{"compound": "C18H15Cl3O2", "space_group": "P-1", "method": "r²SCAN+rVV10", "ΔHf [eV per atom]": -0.16}
{"compound": "Pb2BiFeO6", "space_group": "C2/m", "method": "r²SCAN+U", "ΔHf [eV per atom]": -1.28}
{"compound": "NaAg2PdCl8", "space_group": "P2/m", "method": "DFT (r2SCAN)", "ΔHf [eV per atom]": -0.80}
{"compound": "TiNbZnIn", "space_group": "Pmmm", "method": "DFT (r2SCAN)", "ΔHf [eV per atom]": -0.19}
{"compound": "Cs2AmCl6", "space_group": "I4/mmm", "method": "r²SCAN+rVV10", "ΔHf [eV per atom]": -2.22}
{"compound": "K2ScInI6", "space_group": "R3", "method": "r²SCAN+rVV10", "ΔHf [eV per atom]": -1.31}
{"compound": "CuMg2Se3", "space_group": "P6_3/mcm", "method": "DFT (r2SCAN)", "ΔHf [eV per atom]": -0.94}
{"compound": "Cs2PbCuF6", "space_group": "Fm-3m", "method": "DFT (r2SCAN)", "ΔHf [eV per atom]": -2.52}